InGaZnO4 (space group P2/m), O–Al complex (O_{i}–Al_{Ga}), Ga and Zn ordered in rows, charge -2, C1 symmetry, atom: the defect's Al, with 5 O as neighbours; r2SCAN (remark: the structure may be metastable in r2SCAN); largest principal self-force constant with all other atoms frozen 30.9 eV/Å²; second-largest eigenvalue of the single-atom Hessian (all other atoms frozen) 25.5 eV/Å²; self-force constant along the softest principal axis with the rest of the lattice frozen 13.5 eV/Å²
Nb at the Σ5 (310)[001] symmetric tilt grain boundary in fcc Cu, substituting on the most compressed Cu site, one solute atom per 0.81 nm²; r2SCAN (remark: this method missed its lab check); E_seg relative to a substitutional site in bulk Cu (negative if bound) 0.34 eV
surface-hydroxylated anatase TiO2(001) (4.7 OH_t/nm²), C atom (in C4H10AlO; bonded to H, O and 2 C) of the adsorbed product of the step O-H* + AlMe2(OiPr) → O-AlMe(OiPr)* + CH4, θ = 0.78 nm⁻²; HSE06 ΔSCF on r2SCAN+rVV10 geometries (remark: its lab check passed, but had no case like this; the real surface's full reconstruction is left out; the product may have lower forms); EB(C 1s) (adsorbate-free surface E_vac = 0, calibrated to one experimental line) 291.73 eV
AlN (space group P63mc), Ca_Al at a c-type screw threading dislocation, b = [0001], line direction [0001], lowest-energy core found, one defect every 10.0 Å along the line; r2SCAN; distance between Ca and its closest neighboring atom at the core, charge -1 2.42 Å; Löwdin charge on Ca at the dislocation core in charge state -1 1.83 e; core-centre distance of the minimum-energy site, charge -1 1.7 Å; excess Voronoi cell volume in the defect-free core at its preferred segregation site (charge state -1) 18.8 %
amorphous Ga-Zn oxide (Ga:Zn = 2:1), Ga atom (neighbours O at 1.81, 1.84 and 1.91 Å; H at 1.54 Å; nearest metal Zn at 3.03 Å; 1.54 Å from the defect) at an O vacancy holding one H (charge +1; as H on metal; the missing O was bonded to 2 Ga and 1 Zn; nearest metals Ga at 2.1 Å, Zn at 2.4 Å, Ga at 2.5 Å, Ga at 2.6 Å and Zn at 3.2 Å); r2SCAN ΔSCF (remark: not checked against measurements; a learned potential made the glass; without the cell's charged background, about 0.2 eV higher per unit of positive charge); core-electron binding energy shift ΔCEBE of Ga 2p from the Ga mean in the defect-free film 0.05 eV
interstitial H in amorphous In-W oxide (In:W = 5:1), mean over sites; HISS (remark: a learned potential made the glass; not checked against measurements); energy of a hydroxyl with two nearby trapped electrons relative to the hydride in charge state -1 -0.70 eV
Nb2O5 glass, reaction Nb-O + NH3 → Nb-NH2 + H-O of one molecule with one Nb-O bond, for cleavage of one 3.39 Å bond selected for a low transition-state energy, where the attacked Nb has 5 O neighbors and the departing O has 2 Nb neighbors, with angles of 113° and 134° to the bond at that O; r2SCAN+rVV10 (remark: barely checked against measurements; a learned potential made the glass; other bonds change too; probably about 0.2 eV too low, to judge by coupled cluster on molecules; the search is unsure in glasses with a metal; includes the molecule's move from another atom, where it may react more easily; the attacked bond doesn't fully break); reaction barrier measured from the molecule's most stable state beside the bond 0.98 eV
3C-SiC (space group F-43m), B on Si's site next to a vacancy of Si, in its lowest form at each charge; r2SCAN (remark: the spin is unsure; the pair may not be bound; not checked against measurements); transition level ε(-2/-1) measured from the VBM 1.47 eV; shift per unit pressure of the (-1/-2) defect level measured from the valence band edge, ET − EV -1 meV/GPa; pressure coefficient of the depth of the (-1/-2) charge transition level below the conduction band edge -2 meV/GPa
monoclinic ZrO2 (space group P21/c), Nb on Zr's site next to Si on Zr's site, charge 0, spin 1/2, about C1 symmetry, nucleus: O with 1 Nb at 2.01 Å and 2 Zr at 2.09 to 2.13 Å, 2.01 Å from the atom with the most spin; PBEsol on HSE06 geometries; ¹⁷O hyperfine coupling (Axx + Ayy + Azz)/3 2.92 MHz; A_dip(¹⁷O) (A∥ = A_iso + 2A_dip) -4.27 MHz; nuclear quadrupole coupling constant of ¹⁷O 2.07 MHz; Voronoi spin population of the atom 0.039 electrons
a-GaZnO (Ga:Zn = 1:5), H atom (neighbours Ga at 1.71 Å (which has 3 O), Zn at 1.83 Å (3 O), Zn at 2.23 Å (4 O); nearest O at 2.40 and 2.59 Å) at an O vacancy holding one H (charge -1; as H on metal; the missing O was bonded to 2 Ga and 1 Zn; nearest metals Ga at 1.4 Å, Ga at 1.6 Å, Zn at 1.7 Å, Zn at 3.2 Å and Zn at 3.3 Å); HSE06 on r2SCAN geometries (remark: such values missed their lab check, which had only other elements; a learned potential made the glass; it may ionize in a larger cell; metals trap two of the electrons, and in HSE06 such forms are almost never as stable as charge +1); NQCC C_Q for ²H 0.034 MHz; quadrupole asymmetry parameter η 0.61
hydroxylated wurtzite ZnO(0001) (5.6 bridging OH/nm²), C atom (in C4H12InN2; bonded to 3 H and N; C-N 1.44 Å; one of 2 alike) of the adsorbed product of the step O-H* + In(NMe2)3 → O-In(NMe2)2* + HNMe2, θ = 0.92 nm⁻²; r2SCAN on r2SCAN+rVV10 geometries (remark: the slab has an unscreened polarization field; the product may have lower forms); C Bader charge (ground state) 0.43 e; Bader charge on core-ionised C, counting the hole's positive charge -0.73 e; adsorbate Bader electron gain in the core-hole state (overstates charge transfer) 0.17; max–min spread in initial-state C 1s chemical shifts among like atoms 0.06 eV
AuAl (space group P21/m), vacancy–C complex (V_{Al}–C_{i}), Al vacancy at Wyckoff 2e, nearest Au neighbor at 2.59 Å, β = 92°; PBEsol (remark: not checked against measurements; a lower pair with a displaced host atom isn't counted; may depend on the cell's size; only metastable, as the same atoms are lower as a pair); ΔEf relative to the most stable C site (Au-rich limit set by E_f = 0 for a native defect) 0.96 eV; ΔEf relative to the most stable C site (Al-rich limit set by E_f = 0 for a native defect) 2.77 eV; E_f − E_f,min for C sites at mid-range chemical potentials 1.82 eV
gaseous Fe(CO)3(NCMe), name: (acetonitrile)tricarbonyliron; ωB97M-V//ωB97X-D3(BJ) (remark: not checked against measurements; the ion may have a lower form); adiabatic electron affinity (rearranged anion) 1.45 eV
normal Si-Si bond near the interface between SiO2 and Si0.5Ge0.5(001) strained to the Si lattice constant, 1.5 Å into the Si0.5Ge0.5 from interface 1, at a site bonded to 1 Ge + 1 O + 2 Si, Fermi level at the VBM of Si0.5Ge0.5; HISS (remark: one site in one model; not checked against measurements); charge-state +2 formation energy measured from the as-built neutral site 2.07 eV; charge-state 0 formation energy measured from the as-built neutral site 0.00 eV; charge-state -1 formation energy measured from the as-built neutral site 1.22 eV
rupture of the Si–Si bond in Si(SiH3)3-SiH3 (a cluster representing silicon) on acid hydrolysis with H3O⁺ in aqueous medium, with 3 extra water molecules treated explicitly, 1 mol L⁻¹ etchant, via a dissociative pathway; LC-ωPBE-D3(BJ)/SMD//B3LYP-D4 (remark: this method missed its lab check; probably too high, as the hydronium must stay beside the bond); Gibbs energy of activation at 25 °C taken as the largest increase from the reactants or any preceding minimum 216.9 kJ mol⁻¹; decadic logarithm of the Eyring–Polanyi rate per bond in s⁻¹ at 25 °C with etchant at 1 mol dm⁻³ -25.2
amorphous In-Ga-Zn oxide (In:Ga:Zn = 1:3:2), O atom (bonded to 1 In, 1 Ga and 1 Zn; 2.35 Å from the defect) at interstitial H (charge +1; as a hydroxyl; nearest metals Ga at 2.5 Å, Ga at 2.5 Å, Ga at 3.3 Å, Zn at 3.4 Å and Ga at 3.5 Å); LAK on r2SCAN geometries (remark: such values missed their lab check; a learned potential made the glass); electric quadrupole coupling constant C_Q of the O-17 nucleus 4.20 MHz